Calculated properties

When a vacancy–F defect pair (Va(Ga)–F(N)) in wurtzite gallium(III) nitride (P63mc) (charge 0, spin 1/2, about C1 symmetry, nucleus: Ga with 4 N at 1.92 to 1.96 Å, 1.92 Å from the atom with the most spin) is calculated with DD-PBE0 on HSE06 geometries, the ⁶⁹Ga quadrupole coupling constant is 14.0 MHz and the Voronoi spin population of the atom is -0.005 electrons.